hybrid DFT (HSE06) predicts that AlGaSTeSe (P1, #1) has an energy measured from that of the P1 ordering with an unlike-pair fraction of 71% of 7.317 meV/atom.